First-principles data

compound & case & method & remark & 0 K dissociation energy [eV] \\
\hline
gas-phase dissociation Mo(CO)5(NMe3)⁺ → Mo(CO)5 + NMe3⁺ & - & ωB97M-V//ωB97X-D3(BJ) & not checked against measurements; far from the other functionals & 1.99 \\
gas-phase dissociation LaEt2(NH2)⁻ → LaEt(NH2) + C2H5⁻ & - & ωB97M-V//ωB97X-D3(BJ) & not checked against measurements & 3.08 \\
unimolecular decomposition WCl₅(NiPr₂)⁻ → Cl + WCl₄(NiPr₂)⁻ in vacuum & - & ωB97M-V//ωB97X-D3(BJ) & not checked against measurements; far from the other functionals & 2.72 \\
the gas-phase dissociation MoCl5(hmds)⁻ → MoCl4(hmds)⁻ + Cl & hmds: bis(trimethylsilyl)amido & ωB97M-V//ωB97X-D3(BJ) & not checked against measurements; far from the other functionals & 1.51 \\
gas-phase dissociation ScCp2(SH)⁻ → ScCp(SH)⁻ + Cp & - & ωB97M-V//ωB97X-D3(BJ) & not checked against measurements; a ground state's spin is unsure & 4.27 \\
the gas-phase dissociation CoCp(C2Me2)(CO)⁺ → CoCp(CO)⁺ + MeC≡CMe & C2Me2: 2-butyne & ωB97M-V//ωB97X-D3(BJ) & not checked against measurements; the double hybrid and the other functionals disagree; a ground state's spin is unsure & 1.72 \\
gas-phase dissociation BMe3(PMe3)⁺ → BMe3 + PMe3⁺ & - & ωB97M-V//ωB97X-D3(BJ) & not checked against measurements & 0.32 \\
the gas-phase dissociation CoCp(thf)⁻ (in loosely held pieces) → CoCp⁻ + THF & thf: tetrahydrofuran & ωB97M-V//ωB97X-D3(BJ) & not checked against measurements; a structure keeps a stray imaginary mode; the ion is at best metastable; a dipole-bound anion wouldn't show in this basis & 0.12 \\